DFT results

Within DFT-r2SCAN, a (321) slab of Mg4Pt7Ga6 (Im-3m) is found to have a surface energy σ of 1.37 J/m2. Within DFT-HSE06, Zr2Ta2O9 (Cmmm) is found to have a volume of 14.0 Å³ per atom. Within DFT-r2SCAN, Ba3PdSi (R3) is found to have a crystallographic density Dx of 4.75 g/cm^3 and an E_coh per atom of 3.41 eV/atom. Zn2GaAl (R-3m) was studied in r2SCAN+rVV10, where its magnetization M equals 0.00 μB/atom.